Computed values

tetragonal ZnBr$_2$ (I4$_1$/acd), point defect V$_\text{Br}$, 32g (0.01, -0.0, 0.88) | hybrid DFT (HSE06) | trap level E$_t$ − E$_v$ (-1/+1): 2.88 eV | trap depth E$_c$ − E$_t$ (-1/+1): 1.63 eV
Ag3NbSe2S2 (Cmm2), F on Se's site | hybrid DFT (HSE06) | trap level E$_t$ − E$_v$ (0/+1): 1.24 eV | trap depth E$_c$ − E$_t$ (0/+1): 1.04 eV | trap level E$_t$ − E$_v$ (-1/0): 2.00 eV | trap depth E$_c$ − E$_t$ (-1/0): 0.28 eV
cubic MgHg$_3$Te$_4$ (P-43m), point defect Pm$_\text{Hg}$ | r2SCAN+rVV10 with HSE06 band edges (remark: 4f levels left out) | trap level E$_t$ − E$_v$ (0/+1): 0.76 eV | trap depth E$_c$ − E$_t$ (0/+1): 0.00 eV
rhombohedral SrCa$_8$As$_6$ (R-3), point defect Li$_\text{Ca}$, 18f (0.0, 0.34, 0.78) | hybrid DFT (HSE06) | trap level E$_t$ − E$_v$ (-1/0): 0.04 eV | trap depth E$_c$ − E$_t$ (-1/0): 2.01 eV
γ-BiB$_3$O$_6$ (P2$_1$/c), point defect N$_\text{O}$, atomic position 4e: 0.15, 0.63, 0.62 | r2SCAN with HSE06 band edges | trap level E$_t$ − E$_v$ (+1/+2): 0.49 eV | trap depth E$_c$ − E$_t$ (+1/+2): 4.44 eV | trap level E$_t$ − E$_v$ (0/+1): 1.02 eV | trap depth E$_c$ − E$_t$ (0/+1): 3.92 eV | trap level E$_t$ − E$_v$ (-1/0): 2.07 eV | trap depth E$_c$ − E$_t$ (-1/0): 2.86 eV
triclinic Nb$_2$O$_5$ (P1), point defect W$_\text{Nb}$, 1a position with (x, y, z) = (0.71, 0.47, 0.0) | hybrid DFT (HSE06) | trap level E$_t$ − E$_v$ (0/+1): 3.04 eV | trap depth E$_c$ − E$_t$ (0/+1): 0.01 eV
corundum (Al$_2$O$_3$), C$_\text{Al}$-Ca$_\text{Al}$ associate | hybrid DFT (HSE06) (remark: C_Al–Ca_Al(-4) has rearranged away from the named sites; the host may rearrange around C_Al–Ca_Al(-4); C_Al–Ca_Al(-4) may not be converged; C_Al–Ca_Al(-6) can rearrange into a lower defect; C_Al–Ca_Al(-6) has rearranged away from the named sites; the host may rearrange around C_Al–Ca_Al(-6); C_Al–Ca_Al(-6) may not be converged) | trap level E$_t$ − E$_v$ (-6/-4): 7.29 eV | trap depth E$_c$ − E$_t$ (-6/-4): 0.81 eV
SrCu2O2 (I41/amd), O vacancy | r2SCAN with HSE06 band edges (remark: further charges may be stable) | trap level E$_t$ − E$_v$ (+1/+2): 0.55 eV | trap depth E$_c$ − E$_t$ (+1/+2): 2.64 eV | trap level E$_t$ − E$_v$ (0/+1): 0.96 eV | trap depth E$_c$ − E$_t$ (0/+1): 2.23 eV | trap level E$_t$ − E$_v$ (-2/0): 3.14 eV | trap depth E$_c$ − E$_t$ (-2/0): 0.05 eV
α-Si$_3$N$_4$ (P31c), point defect Cr$_\text{Si}$, 6c (0.08, 0.51, 0) | hybrid DFT (HSE06) | trap level E$_t$ − E$_v$ (0/+1): 0.37 eV | trap depth E$_c$ − E$_t$ (0/+1): 5.77 eV | trap level E$_t$ − E$_v$ (-1/0): 2.95 eV | trap depth E$_c$ − E$_t$ (-1/0): 3.19 eV | trap level E$_t$ − E$_v$ (-2/-1): 4.57 eV | trap depth E$_c$ − E$_t$ (-2/-1): 1.57 eV
wurtzite AlN, point defect V$_\text{Al}$ | hybrid DFT (HSE06) (remark: v_Al can rearrange into a lower defect) | trap level E$_t$ − E$_v$ (0/+1): 1.01 eV | trap depth E$_c$ − E$_t$ (0/+1): 4.59 eV | trap level E$_t$ − E$_v$ (-1/0): 2.03 eV | trap depth E$_c$ − E$_t$ (-1/0): 3.57 eV | trap level E$_t$ − E$_v$ (-2/-1): 2.40 eV | trap depth E$_c$ − E$_t$ (-2/-1): 3.20 eV
α-V$_2$O$_5$, point defect Cl$_\text{O}$, atomic position 4e: 0.25, 0.1, 0.49 | r2SCAN+rVV10 with HSE06 band edges (remark: further charges may be stable) | trap level E$_t$ − E$_v$ (0/+1): 2.72 eV | trap depth E$_c$ − E$_t$ (0/+1): 0.54 eV
AgNO3 (R3c), interstitial Cu | DD-RSH-CAM | trap level E$_t$ − E$_v$ (+1/+2): 2.18 eV | trap depth E$_c$ − E$_t$ (+1/+2): 3.74 eV | trap level E$_t$ − E$_v$ (0/+1): 4.50 eV | trap depth E$_c$ − E$_t$ (0/+1): 1.41 eV
sphalerite ZnTe, P$_\text{Te}$-V$_\text{Zn}$ associate | DFT (r2SCAN) (remark: P_Te–v_Zn can rearrange into a lower defect) | trap level E$_t$ − E$_v$ (-2/-1): 0.31 eV | trap level E$_t$ − E$_v$ (-3/-2): 1.36 eV
orthorhombic YSi$_3$N$_5$ (P2$_1$2$_1$2$_1$), point defect Si$_\text{i}$ | DD-RSH-CAM | trap level E$_t$ − E$_v$ (-2/0): 4.67 eV | trap depth E$_c$ − E$_t$ (-2/0): 1.23 eV
monoclinic Cu$_2$HfTe$_2$S (C2/m), point defect H$_\text{i}$ | r2SCAN with HSE06 band edges | trap level E$_t$ − E$_v$ (0/+1): 0.18 eV | trap depth E$_c$ − E$_t$ (0/+1): 0.23 eV
triclinic Te$_3$SeO$_8$ (P-1), point defect V$_\text{Se}$ | hybrid DFT (HSE06) (remark: From another starting structure this defect rearranged the whole cell, so a lower form exists, its energies are upper limits, and its levels may be wrong) | trap level E$_t$ − E$_v$ (-4/-2): 1.88 eV | trap depth E$_c$ − E$_t$ (-4/-2): 2.08 eV